First-principles data

reaction Cu(P(CH3)3)(acac)* → Cu(CH3C(O)CHC(CH2)O)(P(CH3)3)* + H* on Al-terminated θ-CuAl2(001), acac: acetylacetonate; optB88-vdW//rev-vdW-DF2 (remark: the same calculation in rev-vdW-DF2 missed its lab check; a reactant or product has no intact minimum); E_TS relative to the gas-phase reactant -2.19 eV